1. CoSn6IrF6 in R-3, No. 148: r²SCAN+rVV10 quadrupole splitting of ¹¹⁹Sn 5.60 mm/s